Calculated properties

Q: What does DFT-HSE06 give for Ag4TiTe2S2 in C2, No. 5?
A: The mean distance from Te to its 5 nearest neighbours is 2.788 Å and the mean distance from S to its 5 nearest neighbours is 2.520 Å.